Calculated properties

When F-43m SiGe containing 8.7×10²⁰ cm⁻³ of P_Si defects (3.7% of Si sites) (ordered-alloy model without spin-orbit coupling, periodic arrangement of neutral dopant atoms, undoped bulk r2SCAN cell dimensions) is calculated with r²SCAN (remark: not checked against measurements), the Fermi level relative to the conduction band minimum of the undoped host at the same electron concentration with a jellium background is 0.260 eV.

When F-43m SiGe containing 8.7×10²⁰ cm⁻³ of Sb_Si defects (3.7% of Si sites) (ordered-alloy model without spin-orbit coupling, periodic arrangement of neutral dopant atoms, undoped bulk r2SCAN cell dimensions) is calculated with r²SCAN (remark: not checked against measurements), the E<sub>F</sub> relative to the CB edge is 0.259 eV.

When InP (F-43m) with 6.25% of the In atoms replaced by Si (1.2×10²¹ cm⁻³) (neutral dopants in a periodic supercell, lattice constants fixed at the undoped r2SCAN+rVV10 values, without SOC) is calculated with TASK on r2SCAN geometries (remark: not checked against measurements), the ε<sub>F</sub> − ε<sub>c</sub> for rigid undoped-host bands at matched electron concentration is 0.859 eV and the Fermi-level DOS of the undoped crystal in the rigid-band approximation (RBA) at the same electron density n is 6e+21 per eV per cm³.

We ran r²SCAN on chlorine-doped In<sub>2</sub>O<sub>3</sub> (Ia-3) containing 9.5×10²⁰ cm⁻³ of substitutional Cl_O (2.08% of that sublattice) (neutral dopants on a regular lattice, r2SCAN cell of the dopant-free crystal, SOC off) (remark: not checked against measurements) and found that its ε<sub>F</sub> − ε<sub>c</sub> for rigid undoped-host bands at matched electron concentration is 1.207 eV and its Fermi-level DOS of the undoped crystal in the rigid-band approximation (RBA) at the same electron density n is 1.6e+21 per eV per cm³.

When ZnO in the P63mc structure containing 5.9×10²⁰ antimony impurities per cubic centimeter on 1.39% of the zinc lattice positions (neutral dopants in a periodic supercell, lattice constants fixed at the undoped r2SCAN values, 3m site symmetry, without SOC) is calculated with TASK on r2SCAN geometries (remark: not checked against measurements; another form is close in energy, and other methods may prefer it), the Fermi level relative to the conduction band minimum of the undoped host at the same electron concentration with a jellium background is 0.793 eV.

We ran r²SCAN on SiC (polytype 3C, space group F-43m, dopant P, C-site dopant occupancy 6.25%, concentration 3.0×10²¹ cm⁻³) (neutral dopants on a regular lattice, r2SCAN cell of the dopant-free crystal, SOC off) (remark: not checked against measurements) and found that its Fermi level relative to the conduction band minimum of the undoped host at the same electron concentration with a jellium background is 0.963 eV.

We ran TASK on r2SCAN geometries on C2/m β-Ga<sub>2</sub>O<sub>3</sub> with 2.78% H-for-O substitution (1.6×10²¹ dopants per cm³) (periodic neutral impurity centers of C<sub>s</sub> symmetry, first shell of 3 Ga with 1 in tetrahedral coordination, pristine r2SCAN lattice vectors, non-SOC calculation) (remark: not checked against measurements; another form is close in energy, and other methods may prefer it; the Fermi level is uncertain) and found that its E<sub>F</sub> relative to the CB edge is 0.984 eV.

We ran HSE06 on r2SCAN geometries on ZnO in the P63mc structure containing 8.8×10²⁰ silicon impurities per cubic centimeter on 2.08% of the zinc lattice positions (neutral dopants on a regular lattice, r2SCAN cell of the dopant-free crystal, SOC off) (remark: not checked against measurements) and found that its Fermi level relative to the conduction band minimum of the undoped host at the same electron concentration with a jellium background is 1.507 eV.

When ZnO (P63mc) with Ge on 2.08% of the Zn sites (8.8×10²⁰ cm⁻³) (periodic array of neutral dopants, at the undoped r2SCAN lattice, no spin-orbit coupling) is calculated with r²SCAN (remark: not checked against measurements; the Fermi level is uncertain), the E<sub>F</sub> relative to the CB edge is 1.472 eV.

We ran r²SCAN on ZnO in the P63mc structure containing 5.9×10²⁰ zirconium impurities per cubic centimeter on 1.39% of the zinc lattice positions (neutral dopants on a regular lattice, r2SCAN cell of the dopant-free crystal, SOC off) (remark: not checked against measurements) and found that its Fermi level relative to the conduction band minimum of the undoped host at the same electron concentration with a jellium background is 1.222 eV.

We ran r²SCAN on rhombohedral (R3m) InGaZnO<sub>4</sub> in which 4% of the Ga is replaced by Hf ([Hf] = 4.9×10²⁰ cm⁻³) (periodically doped crystal, Ga and Zn segregated by layer, neutral dopants, cell held at the pristine r2SCAN size and shape, no spin-orbit interaction) (remark: not checked against measurements) and found that its ε<sub>F</sub> − ε<sub>c</sub> for rigid undoped-host bands at matched electron concentration is 0.788 eV and its Fermi-level DOS of the undoped crystal in the rigid-band approximation (RBA) at the same electron density n is 1.1e+21 per eV per cm³.

When molybdenum-doped In<sub>2</sub>O<sub>3</sub> (Ia-3) with [Mo_In] = 1.9×10²¹ cm⁻³ (6.25% of that sublattice) (periodic supercell, dopant charge state q = 0, site next to 6 O, undoped r2SCAN cell parameters, site point group -3, SOC not included) is calculated with r²SCAN (remark: not checked against measurements; another form is close in energy, and other methods may prefer it; dopant states pin the Fermi level, so the carrier count is an estimate), the ε<sub>F</sub> − ε<sub>c</sub> for rigid undoped-host bands at matched electron concentration is 0.537 eV and the Fermi-level DOS of the undoped crystal in the rigid-band approximation (RBA) at the same electron density n is 6.9e+20 per eV per cm³.

When F-43m GaAs containing 6.9×10²⁰ cm⁻³ of Se_As defects (3.12% of As sites) (neutral dopants on a regular lattice, r2SCAN cell of the dopant-free crystal, SOC off) is calculated with TASK on r2SCAN geometries (remark: not checked against measurements; the sampled k-points may miss some valleys), the Fermi level relative to the conduction band minimum of the undoped host at the same electron concentration with a jellium background is 0.654 eV.

We ran HSE06 on r2SCAN geometries on F-43m SiGe containing 3.7×10²⁰ cm⁻³ of P_Ge defects (1.56% of Ge sites) (ordered-alloy model without spin-orbit coupling, periodic arrangement of neutral dopant atoms, undoped bulk r2SCAN cell dimensions) (remark: not checked against measurements) and found that its E<sub>F</sub> relative to the CB edge is 0.147 eV.

When hexagonal 2H-MoSe<sub>2</sub> (P63/mmc) with Se sites 2.08% occupied by Cl (6.7×10²⁰ dopants/cm³) (bulk layered material, ordered neutral dopants, lattice constants fixed at pristine r2SCAN+rVV10 values, SOC neglected) is calculated with r2SCAN on r2SCAN+rVV10 geometries (remark: not checked against measurements), the ε<sub>F</sub> − ε<sub>c</sub> for rigid undoped-host bands at matched electron concentration is 0.132 eV and the Fermi-level DOS of the undoped crystal in the rigid-band approximation (RBA) at the same electron density n is 8.1e+21 per eV per cm³.

We ran r²SCAN on Ge:P (Fd-3m, [P] = 2.0×10²⁰ cm⁻³, 0.463% of Ge sites) (neutral dopants in a periodic supercell, undoped r2SCAN lattice parameters, without SOC, CBM taken at L) (remark: not checked against measurements) and found that its ε<sub>F</sub> − ε<sub>c</sub> for rigid undoped-host bands at matched electron concentration is 0.211 eV and its Fermi-level DOS of the undoped crystal in the rigid-band approximation (RBA) at the same electron density n is 1.6e+21 per eV per cm³.

When InP (F-43m) with Si on 1.56% of the In sites (3.1×10²⁰ cm⁻³) (periodic array of neutral dopants, at the undoped r2SCAN+rVV10 lattice, no spin-orbit coupling) is calculated with LAK on r2SCAN geometries (remark: not checked against measurements), the ε<sub>F</sub> − ε<sub>c</sub> for rigid undoped-host bands at matched electron concentration is 0.729 eV and the Fermi-level DOS of the undoped crystal in the rigid-band approximation (RBA) at the same electron density n is 2.4e+21 per eV per cm³.

We ran LAK on r2SCAN geometries on GaN in the P63mc structure containing 9.2×10²⁰ selenium impurities per cubic centimeter on 2.08% of the nitrogen lattice positions (neutral dopants on a regular lattice, r2SCAN cell of the dopant-free crystal, SOC off) (remark: not checked against measurements) and found that its Fermi level relative to the conduction band minimum of the undoped host at the same electron concentration with a jellium background is 1.137 eV.

We ran LAK on r2SCAN geometries on 3C-SiC (F-43m) with P on 6.25% of the Si sites (3.0×10²¹ cm⁻³) (periodic array of neutral dopants, at the undoped r2SCAN lattice, no spin-orbit coupling) (remark: not checked against measurements) and found that its Fermi level relative to the conduction band minimum of the undoped host at the same electron concentration with a jellium background is 0.952 eV.

We ran LAK on r2SCAN geometries on Zr-doped InGaZnO<sub>4</sub> (R3m, 11.1% of Ga sites substituted, 1.4×10²¹ cm⁻³) (periodically doped crystal, Ga and Zn segregated by layer, neutral dopants, cell held at the pristine r2SCAN size and shape, no spin-orbit interaction) (remark: not checked against measurements) and found that its Fermi level relative to the conduction band minimum of the undoped host at the same electron concentration with a jellium background is 1.312 eV.

When C2/m β-Ga<sub>2</sub>O<sub>3</sub> with 8.33% Ta-for-Ga substitution (3.2×10²¹ dopants per cm³) (periodically repeated neutral dopants, site with 6 O neighbors, r2SCAN lattice constants of the pristine host, no SOC) is calculated with LAK on r2SCAN geometries (remark: not checked against measurements; dopant states pin the Fermi level, so the carrier count is an estimate), the E<sub>F</sub> relative to the CB edge is 1.522 eV.

When bulk ZnO (P63mc) in which zirconium occupies 2.78% of the zinc positions (impurity density 1.2×10²¹ cm⁻³) (neutral dopants on a regular lattice, r2SCAN cell of the dopant-free crystal, SOC off) is calculated with r²SCAN (remark: not checked against measurements), the E<sub>F</sub> relative to the CB edge is 1.635 eV.

We ran HSE06 on r2SCAN geometries on H-doped InGaZnO<sub>4</sub> (R3m, 2.78% of O sites substituted, 1.4×10²¹ cm⁻³) (crystal with Ga and Zn in separate layers, periodic array of neutral dopants, site beside 1 Ga and 3 Zn, at the undoped r2SCAN lattice, site symmetry m, no spin-orbit coupling) (remark: not checked against measurements) and found that its ε<sub>F</sub> − ε<sub>c</sub> for rigid undoped-host bands at matched electron concentration is 1.329 eV and its Fermi-level DOS of the undoped crystal in the rigid-band approximation (RBA) at the same electron density n is 2e+21 per eV per cm³.

When bulk ZnO (P63mc) in which niobium occupies 6.25% of the zinc positions (impurity density 2.6×10²¹ cm⁻³) (neutral dopants on a regular lattice, r2SCAN cell of the dopant-free crystal, SOC off) is calculated with r²SCAN (remark: not checked against measurements; the Fermi level is uncertain), the E<sub>F</sub> relative to the CB edge is 1.697 eV.

We ran TASK on r2SCAN geometries on InGaZnO4 (R3m) with H on 6.25% of the O sites (3.1×10²¹ cm⁻³) (crystal with Ga and Zn in separate layers, periodic array of neutral dopants, site beside 1 Ga and 3 Zn, at the undoped r2SCAN lattice, no spin-orbit coupling) (remark: not checked against measurements; the Fermi level is uncertain) and found that its E<sub>F</sub> relative to the CB edge is 1.409 eV.

When Si<sub>3</sub>Ge (space group P-4m2) in which Bi replaces 2.08% of the Si atoms (7.5×10²⁰ cm⁻³) (ordered alloy, periodic array of neutral dopants, site beside 2 Si and 2 Ge, at the undoped r2SCAN lattice, site symmetry mm2, no spin-orbit coupling) is calculated with LAK on r2SCAN geometries (remark: not checked against measurements; another form is close in energy, and other methods may prefer it; the sampled k-points may miss some valleys), the Fermi level relative to the conduction band minimum of the undoped host at the same electron concentration with a jellium background is 0.359 eV.

We ran TASK on r2SCAN geometries on GaAs (F-43m) with 6.25% of the Ga atoms replaced by Si (1.4×10²¹ cm⁻³) (neutral dopants on a regular lattice, r2SCAN cell of the dopant-free crystal, SOC off) (remark: not checked against measurements; the sampled k-points may miss some valleys) and found that its Fermi level relative to the conduction band minimum of the undoped host at the same electron concentration with a jellium background is 0.802 eV.

We ran r²SCAN on In2O3 (Ia-3) with Hf on 6.25% of the In sites (1.9×10²¹ cm⁻³) (periodic array of neutral dopants, site beside 6 O, at the undoped r2SCAN lattice, site symmetry 2, no spin-orbit coupling) (remark: not checked against measurements; another form is close in energy, and other methods may prefer it) and found that its E<sub>F</sub> relative to the CB edge is 1.593 eV.

We ran LAK on r2SCAN geometries on β-Ga2O3 (C2/m) with H on 1.11% of the O sites (6.3×10²⁰ cm⁻³) (periodic array of neutral dopants, site beside 3 Ga (1 of them tetrahedral), at the undoped r2SCAN lattice, site symmetry m, no spin-orbit coupling) (remark: not checked against measurements; another form is close in energy, and other methods may prefer it) and found that its ε<sub>F</sub> − ε<sub>c</sub> for rigid undoped-host bands at matched electron concentration is 0.820 eV and its Fermi-level DOS of the undoped crystal in the rigid-band approximation (RBA) at the same electron density n is 1.4e+21 per eV per cm³.

We ran HSE06 on r2SCAN geometries on bulk ZnO (P63mc) in which zirconium occupies 6.25% of the zinc positions (impurity density 2.6×10²¹ cm⁻³) (neutral dopants on a regular lattice, r2SCAN cell of the dopant-free crystal, SOC off) (remark: not checked against measurements) and found that its ε<sub>F</sub> − ε<sub>c</sub> for rigid undoped-host bands at matched electron concentration is 2.430 eV and its Fermi-level DOS of the undoped crystal in the rigid-band approximation (RBA) at the same electron density n is 4.8e+21 per eV per cm³.

We ran TASK on r2SCAN geometries on InGaZnO4 (R3m) with Sb on 6.25% of the Zn sites (7.7×10²⁰ cm⁻³) (crystal with Ga and Zn in separate layers, periodic array of neutral dopants, at the undoped r2SCAN lattice, site symmetry m, no spin-orbit coupling) (remark: not checked against measurements) and found that its ε<sub>F</sub> − ε<sub>c</sub> for rigid undoped-host bands at matched electron concentration is 0.918 eV and its Fermi-level DOS of the undoped crystal in the rigid-band approximation (RBA) at the same electron density n is 1.5e+21 per eV per cm³.

We ran r²SCAN on bulk ZnO (P63mc) in which aluminum occupies 2.78% of the zinc positions (impurity density 1.2×10²¹ cm⁻³) (neutral dopants on a regular lattice, r2SCAN cell of the dopant-free crystal, SOC off) (remark: not checked against measurements) and found that its Fermi level relative to the conduction band minimum of the undoped host at the same electron concentration with a jellium background is 1.222 eV.